Simulation summary

bare Mo(110), MoCl5 adsorbed on a full inhibitor layer of butylamine (bound by BuNH2 → C4H10N* + ½ H2; 5.9 per nm²), less one molecule per cell,, 1.54 nm² cell by transition-state theory on rev-vdW-DF2//r²SCAN+rVV10 (remark: not checked against measurements; it binds more strongly between the inhibitors; the adsorbed precursor is ionized, so this holds only at about one per cell; with estimated vibrations) => Arrhenius activation energy of molecular desorption (400 °C) 1.43 eV, log10 of the rate constant of molecular desorption in s⁻¹ (250 °C) 3.0, log10 of the rate constant of molecular desorption in s⁻¹ (400 °C) 6.1, log10 of the rate constant of molecular desorption in s⁻¹ (550 °C) 8.1
the aqueous cleavage of the Si-Si bond of SiH2(OH)-SiH2PH2 (a cluster model of phosphorus-doped silicon) by HF, 3 further explicit waters, etchant at 1 mol/L, associative path by PBE0-D3(BJ)/SMD//B3LYP-D4 (remark: this method missed its lab check) => Gibbs energy barrier at 25 °C (largest rise from the reactants or any minimum reached first) 85.1 kJ/mol, log10 of the Eyring rate per bond in s⁻¹ (25 °C, 1 mol/L of etchant) -2.1
As2Se3 [No. 12], interstitial carbon atom by r²SCAN+rVV10 with HSE06 band edges (remark: a lower state may be missing; this method missed its lab check) => transition level above valence band (+2/-2) 0.46 eV, transition level below conduction band (+2/-2) 0.60 eV
Ge–Ge oxidation by H2O2(aq) in the GeH(GeH3)(OH)-GeH3 cluster model of Ge, explicit solvation by 3 extra waters, 1 molar etchant, oxidation in more than one elementary step by r²SCAN-D4/SMD//B3LYP-D4 (remark: this method missed its lab check; ωB97M-V's barriers for Ge and SiGe are far above those from measured etch rates) => Gibbs energy barrier at 25 °C (largest rise from the reactants or any minimum reached first) 107.8 kJ/mol, log10 of the Eyring rate per bond in s⁻¹ (25 °C, 1 mol/L of etchant) -6.1